a shorted PbZr0.5Ti0.5O3-based FeCAP (P4mm phase, (001) orientation) with Ir(001) electrodes (16 cation planes thick, ending in (Zr,Ti)O2 below and PbO above, ordered alloy, fcc Ir strained to fit the film, abrupt single-domain model, polarized away from the top interface) was studied in r²SCAN+rVV10 (remark: not checked against measurements), where its perpendicular strain ε⊥ at the centre of the film, measured from bulk with the same in-plane lattice equals -0.9 % and its bulk ⟨Δz⟩ (mean out-of-plane polar cation–anion offset) equals 0.42 angstrom.